Calculated properties

With HSE06 (relaxed in HSE06), we obtain for interstitial O in amorphous In-Ga-Zn oxide (In:Ga:Zn = 10:1:1) (at a site where it rests at charge 0 as a peroxide ion, with O bonded to In at 2.24 Å, Ga at 2.26 Å, In at 2.27 Å, and O bonded to In at 2.14 Å, In at 2.29 Å, Fermi level at the conduction band minimum, against ½O2) (remark: a learned potential made the glass; not checked against measurements, and a related check on crystals missed; one site in one model) a defect formation energy E^f[X^q] for q = 0 of 0.97 eV, a defect formation energy E^f[X^q] for q = -1 of 0.79 eV and a defect formation energy E^f[X^q] for q = -2 of -0.05 eV.
Calculations on F on O's site in amorphous Ga-Zn oxide (Ga:Zn = 5:1) (at an O site originally bonded to Ga at 1.83 Å, Ga at 1.86 Å, Ga at 1.93 Å, Fermi level at the conduction band minimum, against ½F2 and ½O2) with DD-PBE0 (remark: a learned potential made the glass; not checked against measurements; one site in one model; the ion has left its site, so it's more like an interstitial near a neutral vacancy) yield a defect formation energy E^f[X^q] for q = -1 of 0.45 eV.
With RPBE//rev-vdW-DF2, we obtain for CH2NC adsorbed on Ni(111) (remark: the same calculation in rev-vdW-DF2 missed its lab check) a formation energy referenced to gas-phase CH4, NH3 and H2 of 3.94 eV.
Calculations on SiH2CH3 adsorbed on Si-terminated IrSi(011) (axes b < a < c) with r2SCAN+rVV10//rev-vdW-DF2 (remark: the same calculation in rev-vdW-DF2 missed its lab check) yield a formation energy referenced to gas-phase CH4, SiH4 and H2 of -1.58 eV.
Calculations on CH3NC(CH3)O on Ir(111) with RPBE//rev-vdW-DF2 (remark: the same calculation in rev-vdW-DF2 missed its lab check) yield a formation energy (gas-phase reference states: CH4, NH3, H2O, H2) of 3.62 eV.
Calculations on SiH2OH adsorbed on Si-terminated tetragonal MoSi2(112) with optB88-vdW//rev-vdW-DF2 (remark: the same calculation in rev-vdW-DF2 missed its lab check) yield a formation energy referenced to gas-phase H2O, SiH4 and H2 of -1.59 eV.
Calculations on acac adsorbed on Si-terminated PtSi(011) (axes b < a < c) (acac: acetylacetonate) with optB88-vdW//rev-vdW-DF2 (remark: the same calculation in rev-vdW-DF2 missed its lab check) yield a formation energy referenced to gas-phase CH4, H2O and H2 of 3.16 eV.
Calculations on Ru(OH) on Ru(10-15) with rev-vdW-DF2 (remark: this method missed its lab check) yield an E_form (ref. Ru(s), H2O(g), H2(g)) of -0.52 eV.